DFT-PBE run on tetragonal ordered Ge0.5Si0.5O2 [I-4, no. 82], +2.25% biaxial strain in the (001) plane finished: ΔE vs. the undeformed cell = 1.569 meV atom⁻¹, ⟨σ∥⟩ (tension positive) = 0.938 GPa
DFT-PBEsol run on trigonal PdInSn2 [P-3m1, no. 164], -2.4% biaxial strain in the (10-10) plane finished: DOS within ~0.2 eV of EF = 0.367 states/eV per atom, Fermi-surface average of vF = 7.819 10⁵ m/s, ΔE vs. the undeformed cell = 7.245 meV atom⁻¹, ⟨σ∥⟩ (tension positive) = -2.261 GPa
MACE-MPA-0 (machine-learned potential) run on orthorhombic RuNbO4 [Cmmm, no. 65] (remark: without LO-TO splitting) finished: top zone-centre optical mode = 608 cm-1
PET-MAD-S 1.6 (machine-learned potential) run on tetragonal ordered Sc0.75In0.25N [P4/mmm, no. 123], +1% uniaxial strain along [100] (remark: without LO-TO splitting) finished: top zone-centre optical mode = 630 cm-1